First-principles data

r²SCAN gives BaIr2Zn [R3m] a mean atomic volume of 23.6 Å^3/atom. r²SCAN predicts that CeCu2Na2S4 [C2/m] has a mean atomic volume of 20.2 Å^3/atom.